DFT results

* slab of Ge(111) whose top-layer atoms are each capped with one H, etch step (*Ge)SiF3 + HF(g) → *GeH + SiF4(g) (HF breaking the last Si-Ge back bond), lateral cell size: 1.25 nm²: HSE06-D3(BJ)//r²SCAN+rVV10 with a ωB97M-V cluster correction (remark: r2SCAN+rVV10 missed its lab check on barriers) activation barrier (from the adsorbed state) 1.64 eV, transition-state energy (relative to the separated reactants) 1.44 eV, reverse barrier (from the adsorbed products) 2.69 eV
* α-cristobalite SiO2(101) with a single-silanol density of 4.9 nm⁻², reaction Ga-O-H* + Zr(NMe2)4 → Ga-O-Zr(NMe2)3* + HNMe2 (next cycle's ligand exchange; following O-H* + GaMe3 → O-GaMe2* + CH4 and then O-GaMe2* + H2O → O-GaMe(OH)* + CH4 and then O-GaMe(OH)* + H2O → O-Ga(OH)2* + CH4; the grafted Ga is bonded to one O and one OH of the surface), computational cell spanning 1.63 nm^2: HSE06-D3(BJ)//r²SCAN+rVV10 with a ωB97M-V cluster correction (remark: r2SCAN+rVV10 missed its lab check on barriers; a lower path may exist; other bonds change too; the starting surface has a lower form) activation barrier (from the adsorbed state) 0.75 eV, transition-state energy (relative to the separated reactants) -1.82 eV, reverse barrier (from the adsorbed products) 1.45 eV, overall barrier (largest rise from any state to a later one, desorption included) 1.85 eV